{"compound": "AlN(0001), with NH2 on three in four of the top Al atoms and NH3 on the rest, carrying the product of N-H* + MoCp2H2 → N-MoH2(C5H5)* + CpH", "system": "H2 adsorbed, 1.00 nm² supercell", "method": "r2SCAN+rVV10", "remark": "the polar slab has an unscreened field; the precursor's own reaction is doubtful", "shortest distance from the molecule's H to the surface's H [Å]": 2.42, "net Bader charge of the adsorbed molecule [e]": -0.01}